First-principles data

Calculations on a bilayer of α-In2Se3 (fourfold side down) on α-In2Se3 (fourfold side up) midway between AcBbA BcCaB and AcBbA CaAbC stacking (under a vertical pressure of 4 GPa, sites lettered from the bottom, anions in capitals) with optB86b-vdW (remark: not checked against measurements; a layer's own planes slip at some shifts, so it may keep its form only by symmetry; sensitive to the choice of valence shells) yield an energy (enthalpy) relative to AcBbA BcCaB stacking of 66.61 meV per unit cell and a distance from the top atomic plane of the lower layer to the bottom atomic plane of the upper layer of 2.692 Å.